formula & symmetry & system & theory & static frequency of the softest supercell mode at room temperature from SCPH with an MLIP [cm-1] & lowest static phonon frequency among unit-cell-doubling modes at room temperature from SCPH using a machine-learning interatomic potential [cm-1] & anharmonicity score σ^A with quantum zero-point fluctuations at room temperature from SCPH using an MLIP & SCPH phonon free energy at room temperature using a machine learning interatomic potential [meV/atom] & temperature above which the structure is dynamically stable by SCPH with a machine-learning interatomic potential [K] & degree of anharmonicity σ at room temperature from SCPH with a machine-learning interatomic potential, neglecting zero-point vibrations \\
\hline
Cu$_{8}$In$_{6}$O$_{16}$RhSn & R$\bar{3}$m & temperature: 300 & PET-OMAD, anharmonic (SCPH), on a structure that the potential relaxed and DFT didn't & 21 & 21 & 0.26 & 17.7 & 0.0 & 0.24 \\